Calculated properties

PBEsol gives a 2-atom Sn cluster on a free monolayer of MoS2, with one top S in 16 missing (lowest form found, unreacted with the surface) (remark: the same calculation in r2SCAN+rVV10 missed its lab check; the program warned about an electronic state; the flat form isn't level) a per-atom atomization energy of the supported cluster, to free atoms and the bare surface of 3.40 eV.
HISS gives C substituting for N (C_{N}) in h-boron nitride in P63/mmc, No. 194 (net spin 1 μB at charge 0 and 0 μB at charge -1) (remark: this method missed its lab check) an acceptor ionization energy (0/-) of 2.97 eV and a (0/-) thermodynamic transition level below the conduction band edge of 3.29 eV.
optB88-vdW//rev-vdW-DF2 gives atomic H adsorbed on Si-terminated CoSi2(111) precovered with 3.4 acac per nm² (1.49 nm² cell, acac: acetylacetonate) (remark: the same calculation in rev-vdW-DF2 missed its lab check on clean surfaces; the surface itself rearranges; the layer rearranges into a lower form than its reference; the clean surface's cell may differ in width) a shift in adsorption energy vs. the clean surface (positive if weaker) of 0.11 eV.
RPBE//r2SCAN+rVV10 gives the reaction H(g) → H(surface) on clean GaN(10-10) surface after uptake of 18.3 H atoms/nm² (0.99 nm² cell) (remark: not checked against measurements; a rebuilt layer, which a real surface needn't reach) an integral reaction energy at this coverage, averaged from zero coverage of -2.73 eV.